With vdW-DF2, we obtain for SiH2 adsorbed on the bare (0001) facet of Co (associative (non-dissociative) adsorption at 1.19 nm⁻²) a shortest bond length between an Si atom of the adsorbate and an Co atom of the surface of 2.29 angstrom.